According to transition-state theory on r2SCAN+rVV10, the reaction Ge2H6(g) → GeH3* + GeH3* (dissociative adsorption; GeH3 goes to the Ge atom and GeH3 to the Si atom) at neighbouring atoms of two dimers in one row (bare Si and bare Ge) on Si(001)-(2×1) with all other surface sites capped by H (A = 2.36 nm² per surface cell) (remark: this method missed its lab check on barriers) has a log10 of the surface reaction rate constant in s⁻¹, starting from the adsorbed state, at 800 °C of 9.6 and a log10 of the surface reaction rate constant in s⁻¹, starting from the adsorbed state, at 1000 °C of 10.0.

According to transition-state theory on HSE06-D3(BJ)//r2SCAN+rVV10, the reaction OH* + MeSO3H → O3SMe* + H2O (surface group's replacement) on hydroxylated (101) surface of α-cristobalite SiO₂, 4.9 OH nm⁻², all single silanols (A = 1.63 nm² per surface cell) (remark: not checked against measurements) has a log10 of the surface reaction rate constant in s⁻¹, starting from the adsorbed state, at 400 °C of 4.9.

At the transition-state theory on rev-vdW-DF2//r2SCAN+rVV10 level, the reaction SiHCl3(g) → SiHCl2* + Cl* (dissociative adsorption; the two halves go to the two atoms of one dimer) at whichever two nearby dimer atoms give the lowest path (bare Si and bare Si) on clean Si(001)-2×1 (2.36 nm² cell) (remark: r2SCAN+rVV10 missed its lab check on barriers; a barrierless path may exist) shows a log10 of the surface reaction rate constant in s⁻¹, starting from the adsorbed state, at 800 °C of 11.1 and a log10 of the surface reaction rate constant in s⁻¹, starting from the adsorbed state, at 1000 °C of 11.2.

At the transition-state theory on ωB97M-V//r2SCAN+rVV10 level, the etch step (*N)SiF3 + HF(g) + NH3(g) → *NH + NH3(g) + SiF4(g) (HF breaking the last Si-N back bond, with NH3 as the proton's relay; once the site has reacted with 2 HF; the site also has a dative bond) on β-Si3N4(0001) with 6.0 NH2 and 6.0 NH per nm² (1.50 nm² cell) (remark: r2SCAN+rVV10 missed its lab check on barriers; the reference surface relaxed to a lower form) shows a log10 of the surface reaction rate constant in s⁻¹ at 25 °C, from the adsorbed state of -2.9, a log10 of the surface reaction rate constant in s⁻¹ at 250 °C, from the adsorbed state of 3.6 and a log10 of the surface reaction rate constant in s⁻¹ at 600 °C, from the adsorbed state of 7.0.